Computed values

compound & symmetry & method & ΔH$_f$ [eV/atom] \\
\hline
AlGa$_4$La & Cmcm, #63 & SevenNet-0 (machine-learned potential) & -0.41 \\